With PBE, we obtain for MgSc2C2 (magnesium scandium carbide) (P-3m1) a density of states within about 0.2 eV of the Fermi level of 0.058 states/eV per atom.
With LDA+U, we obtain for GeOS (P4/nmm) a density of states within about 0.2 eV of the Fermi level of 0.512 states/eV per atom.
Calculations on α-MnS (Fm-3m) with LDA (remark: not the ground state) yield a density of states within about 0.2 eV of the Fermi level of 0.675 states/eV per atom, a mean Fermi velocity of 5.248 10⁵ m/s, a spin polarisation near the Fermi level of -20.05 % and a largest spin moment on one atom of 3.866 μB. Measurements on MnS (Fm-3m) find an ordered moment of 5 μB (α, for Mn, low temperature, neutron diffraction).
Calculations on 1T-PtSe2 (P-3m1) with PBE+D3(BJ) yield a density of states within about 0.2 eV of the Fermi level of 0.237 states/eV per atom.
With LDA+U, we obtain for Mg2CuO2Cl2 (I4/mmm) a density of states within about 0.2 eV of the Fermi level of 0.115 states/eV per atom.
With PBEsol, we obtain for intermetallic Li2AuSn (F-43m) (under biaxial strain of -1.2% in the (111) plane) a density of states within about 0.2 eV of the Fermi level of 0.246 states/eV per atom, a mean Fermi velocity of 10.63 10⁵ m/s, an energy relative to the unstrained cell of 2.570 meV/atom and a mean in-plane stress, positive in tension of -1.854 GPa.
Calculations on Fe2OS (R3m) with PBEsol (remark: doubtful) yield a density of states within about 0.2 eV of the Fermi level of 0.508 states/eV per atom.
Calculations on MgHg2Zn2O5 (magnesium mercury zinc oxide) (C2/m) with PBEsol yield a density of states within about 0.2 eV of the Fermi level of 0.113 states/eV per atom.
Calculations on TaWMoP3 (Amm2) with PBEsol yield a density of states within about 0.2 eV of the Fermi level of 0.427 states/eV per atom.
Calculations on AsSbSeTe2 (Imm2) with r2SCAN yield a density of states within about 0.2 eV of the Fermi level of 0.502 states/eV per atom.
Calculations on intermetallic Ta2W2Mo (Fmm2) (-1.6% uniaxial deformation along [001]) with PBE yield a density of states within about 0.2 eV of the Fermi level of 0.547 states/eV per atom.
With optB88-vdW, we obtain for CuCoGeSi (Pmc2_1) (uniaxially strained by +2.4% along [010], zero transverse strain) a density of states within about 0.2 eV of the Fermi level of 0.350 states/eV per atom.
Calculations on GeSi3C3Sn (Pmm2) (uniaxially strained by +3% along [100], zero transverse strain) with TPSS yield a density of states within about 0.2 eV of the Fermi level of 0.146 states/eV per atom.
With PBEsol, we obtain for Zn3Sb2P4 (P-43m) (remark: doubtful) a density of states within about 0.2 eV of the Fermi level of 0.202 states/eV per atom.
Calculations on rock-salt LaP (Fm-3m) (+1.2% shear strain between [110] and [001]) with PBEsol (remark: doubtful) yield a density of states within about 0.2 eV of the Fermi level of 0.117 states/eV per atom.
Calculations on intermetallic Fe2Co3Ag3 (P4mm) with PBE yield a density of states within about 0.2 eV of the Fermi level of 0.766 states/eV per atom and a largest spin moment on one atom of 2.866 μB.
With PBEsol, we obtain for CaBAs (C2/m) (under biaxial strain of -2.4% in the (001) plane) a density of states within about 0.2 eV of the Fermi level of 0.712 states/eV per atom, an energy relative to the unstrained cell of 7.156 meV/atom and a mean in-plane stress, positive in tension of -2.168 GPa.
With LDA, we obtain for intermetallic TiMoCoAl5 (P4/mmm) (+1.5% uniaxial deformation along [100]) a density of states within about 0.2 eV of the Fermi level of 0.719 states/eV per atom, an energy relative to the unstrained cell of 0.559 meV/atom and a uniaxial stress, positive in tension of 0.954 GPa.
With r2SCAN, we obtain for bcc Sb a density of states within about 0.2 eV of the Fermi level of 0.591 states/eV per atom and a mean Fermi velocity of 14.82 10⁵ m/s.
With PBE, we obtain for TiCrC2 (titanium chromium carbide) (R-3m) a density of states within about 0.2 eV of the Fermi level of 0.474 states/eV per atom and a mean Fermi velocity of 2.899 10⁵ m/s.
Calculations on B2 NiAl (Pm-3m) (+1% uniaxial strain along [110]) with PBE yield a density of states within about 0.2 eV of the Fermi level of 0.429 states/eV per atom, a mean Fermi velocity of 6.871 10⁵ m/s, an energy relative to the unstrained cell of 0.835 meV/atom and a uniaxial stress, positive in tension of 2.283 GPa.
Calculations on Ru with PBE yield a density of states within about 0.2 eV of the Fermi level of 0.844 states/eV per atom and a mean Fermi velocity of 6.276 10⁵ m/s.
With TPSS, we obtain for FeNiB (iron nickel boride) (Ima2) (under biaxial strain of +3.6% in the (001) plane) a density of states within about 0.2 eV of the Fermi level of 0.569 states/eV per atom, a spin polarisation near the Fermi level of -37.70 % and a largest spin moment on one atom of 2.209 μB.
With PBEsol, we obtain for Zr3Cu (Pm-3m) (-0.5% uniaxial strain along [111]) a density of states within about 0.2 eV of the Fermi level of 1.207 states/eV per atom, a mean Fermi velocity of 3.015 10⁵ m/s, an energy relative to the unstrained cell of 0.133 meV/atom and a uniaxial stress, positive in tension of -0.425 GPa.
With LDA (VWN), we obtain for L12 FePd3 (under biaxial strain of +2.4% in the (001) plane) a density of states within about 0.2 eV of the Fermi level of 0.967 states/eV per atom, a mean Fermi velocity of 2.852 10⁵ m/s, a spin polarisation near the Fermi level of -46.52 % and a largest spin moment on one atom of 3.296 μB. Experiment gives unstrained FePd3 (Cu3Au type, Pm-3m) an ordered moment of 2.73 μB (for Fe, 300 K, neutron diffraction and magnetization).
Calculations on intermetallic FePd (R-3m) with PBEsol yield a density of states within about 0.2 eV of the Fermi level of 0.921 states/eV per atom, a mean Fermi velocity of 3.659 10⁵ m/s, a spin polarisation near the Fermi level of -68.94 % and a largest spin moment on one atom of 2.953 μB. Experiment gives FePd (CuAu (L1_0) type, ordered, P4/mmm) an ordered moment of 2.9 μB (for Fe, extrapolated to 0 K, neutron diffraction and magnetization).
With PBEsol, we obtain for WNbS2Te2 (P3m1) (+0.8% uniaxial deformation along [1-100]) a density of states within about 0.2 eV of the Fermi level of 0.631 states/eV per atom.
Calculations on intermetallic Zr2CoAg (Amm2) (under biaxial strain of -1% in the (010) plane) with PBE yield a density of states within about 0.2 eV of the Fermi level of 0.904 states/eV per atom, a mean Fermi velocity of 2.187 10⁵ m/s, an energy relative to the unstrained cell of 1.898 meV/atom and a mean in-plane stress, positive in tension of -1.330 GPa.
Calculations on MnCo4Ni3 (P-4m2) (+2% uniaxial strain along [001], other dimensions held) with LDA yield a density of states within about 0.2 eV of the Fermi level of 1.118 states/eV per atom, a spin polarisation near the Fermi level of -28.75 % and a largest spin moment on one atom of 2.883 μB.
With AM05, we obtain for HfZr3C3N (R3m) (+0.8% biaxial strain in the (0001) plane) a density of states within about 0.2 eV of the Fermi level of 0.163 states/eV per atom.
With PBEsol, we obtain for IrNiSi2 (iridium nickel silicide) (P4mm) a density of states within about 0.2 eV of the Fermi level of 0.410 states/eV per atom and a mean Fermi velocity of 4.280 10⁵ m/s.
Calculations on intermetallic Au3Cu3Sn2 (P-6m2) with r2SCAN yield a density of states within about 0.2 eV of the Fermi level of 0.252 states/eV per atom.